Computed values

V_O–H complex near the a-Al2O3/a-InGaZn4O7 interface, a-Al2O3 side of interface 1, d = 1.9 Å by HISS (remark: one site in one model; one charge is only metastable; the passivant doesn't stay bonded at the defect; the same calculation in HSE06 missed its lab check) -> E_t − E_v (+3/+1), a-InGaZn4O7 3.50 eV
an O vacancy with added S near the interface of amorphous HfO2 on amorphous InGaZn4O7, 0.2 Å into the amorphous HfO2 from interface 1 by HISS (remark: one site in one model; includes a wider rearrangement of the stack; the same calculation in HSE06 missed its lab check) -> E_t − E_v (+4/0), a-InGaZn4O7 2.87 eV